DFT results

1. (0 1 0)-oriented InGa4P3As2 surface (Cm, no. 8), 4.0 Å film: GGA-PBEsol calculated band gap 1.6 eV
2. (11-20)-oriented InAlSbBi surface (R3m, no. 160), 4.6 Å film: PET-OMat-S (machine-learned potential) surface energy 0.3 J/m^2
3. (1 0 0)-oriented Y2Si3N4O3 melilite surface, 3.8 Å film: PBE0@PBE conduction band minimum below the vacuum level 1.7 eV
4. (1 1 0)-oriented FeCoB surface (Fmmm, no. 69), 5.3 Å film: GGA-PBEsol surface energy 3.0 J/m^2
5. Fe7Co4Ni3 (P4/mmm, no. 123): PBE+rVV10L (remark: doubtful: it includes the strain energy of another functional's geometry) formation enthalpy 0.0 eV per atom
6. SnGe (P3m1, no. 156), neutral Sn vacancy (V_{Sn}) (next to 4 Ge), 32-atom cell: MS2 electronic DOS in a window of about ±0.4 eV centered on the Fermi energy 0.257 states/eV per atom
7. SiC3 (P-4m2, no. 115): GGA-PBEsol average volume per atom 8 Å³/atom
8. (10-10)-oriented zinc telluride surface (P6_3mc, no. 186), 12.4 Å film: GGA-PBEsol valence band maximum below the vacuum level 4.4 eV [expt.: ZnTe (cubic): ionisation energy 5.76 eV (298 K, photoelectric threshold)]
9. Ge5SiN8 (Pm, no. 6), neutral N vacancy (V_{N}) (site 7 of 8), 28-atom cell: GGA-PBEsol average outward displacement of the defect's nearest neighbors -0.115 Å, maximum change in position of a host atom 0.158 Å
10. SnSiGe2 (Fmm2), (010) surface, 4.9 Å film, hydrogen-capped: PBE+D3 (remark: doubtful: it includes the strain energy of another functional's geometry) surface formation energy with respect to the bulk and H2 molecules 0.558 J/m^2
11. K5BaSrSb3 (I-4m2, no. 119): r²SCAN CBM effective mass 0.21 m0
12. Rb2Tl2BrCl5 (I4mm, no. 107): GGA-PBEsol calculated band gap 0.7 eV
13. AgAl (R-3m), (11-20) surface, 8.9 Å film: GGA-PBE average nearest-neighbor distance 2.701 Å, separation of the film's two opposite outermost atomic planes 7.249 Å, minimum atomic pair distance r_min 2.678 Å
14. Ca4SnPbO8 (P2/m, no. 10): r2SCAN+rVV10 (remark: doubtful) hole eff. mass (directional harmonic avg.) 2.014 m0
15. KMnS2 (C2/c), (001) surface, 4.9 Å film: revPBE conduction band minimum below the vacuum level 2.6 eV
16. (0 0 1)-oriented Mg2ZnO3 surface (Immm, no. 71), 17.9 Å film: PBE+D3 conduction band minimum below the vacuum level 2.8 eV
17. In4Ga4SSe7 (P3m1, no. 156), In-site Zn (Zn_{In}) (site 2 of 4), 25% Zn: PBE+D3(BJ) lattice constant a 3.865 Å, cell length c 31.87 Å, mean distance between the dopant and its 4 nearest neighbours 2.410 Å, volume change per atom -2.553 %
18. rhombohedral germanium selenide (R3m, no. 160): GW (G0W0 from PBE) (remark: doubtful) calculated band gap 0.2 eV [expt.: GeSe (orthorhombic, Pnma): band gap 1.16 eV]
19. (1 0 0)-oriented Ga2AlPAs2 surface (I-4m2, no. 119), 5.9 Å film: HSE06@PBE calculated band gap 0.9 eV
20. CdPb2Hg3S3Se3 (P31m): PET-OMat-S (machine-learned potential) Voigt–Reuss–Hill shear modulus 5.84 GPa, E_VRH 16.69 GPa, max. Γ phonon freq. (computed cell) 257.7 cm-1
21. ZnCd3Te2Se2 (Fmm2, no. 42): GGA-PBE v_t (polycrystal) 1.722 km s⁻¹, Debye temperature from elastic constants 182.6 K
22. SnSi4 (Cm, no. 8), Sn-site Al (Al_{Sn}) (site 2 of 2), 1 in 6: r²SCAN (remark: doubtful: it includes the strain energy of another functional's geometry) energy of substitution -0.1 eV
23. RbLiSe (P4/nmm, no. 129): r²SCAN lattice constant a 4.607 Å, cell length c 7.495 Å
24. In3Al3N4P2 (P3m1, no. 156), neutral In-on-Al antisite defect (In_{Al}) (next to 3 N and 1 P), 36-atom cell: GGA-PBE electronic DOS in a window of about ±0.4 eV centered on the Fermi energy 0.098 states/eV per atom
25. Zr3TiN4 (P4/mmm), P substituting for N (next to 1 Ti and 5 Zr), 1 in 16: GGA-PBEsol energy of substitution 3.8 eV
26. (11-20)-oriented Ni2SbTe2 surface (P6_3/mmc, no. 194), 5.8 Å film: GGA-PBEsol (remark: doubtful: it includes the strain energy of another functional's geometry) surface energy 1.0 J/m^2
27. tetragonal SiS2 (I-42d), (110) surface, 10.0 Å film: GGA-PBE conduction band minimum below the vacuum level 4.3 eV
28. (0 0 1)-oriented orthorhombic cadmium metastannate surface, 5.5 Å film: MACE-MPA-0 (machine-learned potential) surface energy 1.0 J/m^2
29. Co3Al2Fe (P-3m1, no. 164): GGA-PBEsol (remark: doubtful: it includes the strain energy of another functional's geometry) formation enthalpy -0.4 eV per atom
30. Ga4PAs2Sb (R3m, no. 160), Sb-site Ge (Ge_{Sb}), 1 in 4: GGA-PBEsol (remark: doubtful: the moment doesn't fit the electron count, so bands are partly filled on this k-mesh) net spin magnetization integrated over the cell 0.534 μ_B, largest atomic spin magnetic moment 0.043 μ_B
31. CdZn2S3 (P3m1), Cu substituting for Cd, 1 in 4: GGA-PBEsol (remark: doubtful: the moment doesn't fit the electron count, so bands are partly filled on this k-mesh) net spin magnetization integrated over the cell 0.554 μ_B, largest atomic spin magnetic moment 0.181 μ_B
32. Sn2Pb5Si (Pm): DFT-LDA average volume per atom 34 Å³/atom